Simulation summary

Task: estimate the r2SCAN result for MgRhPdZn (space group F-43m, #216).
Answer: elastic constant C11 210 GPa, elastic constant C12 116 GPa and elastic constant C44 85.7 GPa

Q: What does r2SCAN+rVV10 give for ScZr4Te8 (space group R-3m, #166)?
A: The resistivity × MFP, worst axis is 59.9 ×10⁻¹⁶ Ω m².

Q: What does r2SCAN give for scotlandite (lead sulphite)?
A: The Pb-site Vzz is 4.88 ×10²¹ V/m², the lead electric field gradient (EFG) asymmetry parameter is 0.49, the S-site Vzz is -20.2 ×10²¹ V/m², the sulfur electric field gradient (EFG) asymmetry parameter is 0.04, the magnitude of CQ(S) is 34.0 MHz and the highest zero-field quadrupole resonance frequency of the S nuclei is 17.0 MHz.

Q: What does r2SCAN give for Gd4Ni6Al23 (space group C2/m)?
A: The NN Ni–Al separation is 2.32 angstrom, the nearest-neighbour spacing d(Al–Al) is 2.59 angstrom and the NN Gd–Al separation is 3.04 angstrom.

Q: What does r2SCAN give for Zr4Ir7Ga6 (space group Im-3m, #229)?
A: The NN Ir–Ga separation is 2.52 angstrom and the NN Zr–Ir separation is 2.89 angstrom.

Task: estimate the r2SCAN+rVV10 result for Rb2Sc2NpS6 (space group C2/m, #12).
Answer: magnitude of CQ(Sc) 2.53 MHz and highest zero-field quadrupole resonance frequency of the Sc nuclei 0.540 MHz

Task: estimate the r2SCAN shifted to the HSE06 gap result for Ra3Y4O9 (space group R32, #155).
Answer: direct-transition absorption onset at α = 1 × 10⁴ cm⁻¹ 4.58 eV, calculated absorption onset relative to the band gap 0.20 eV, direct-transition absorption onset at α = 10 × 10⁴ cm⁻¹ 5.10 eV, direct optical absorption coefficient α at λ = 589 nm 0.00 per μm and ideal PCE at 0.5 μm absorber thickness (direct transitions only) 0.0 %

Q: What does r2SCAN give for Mg3RhIn3Ge2 (space group P-62m)?
A: The Mg-site Vzz is -1.05 ×10²¹ V/m², the magnesium electric field gradient (EFG) asymmetry parameter is 0.32, the magnitude of CQ(Mg) is 5.05 MHz, the highest zero-field quadrupole resonance frequency of the Mg nuclei is 1.49 MHz, the Rh-site Vzz is 6.49 ×10²¹ V/m² and the rhodium electric field gradient (EFG) asymmetry parameter is 0.00.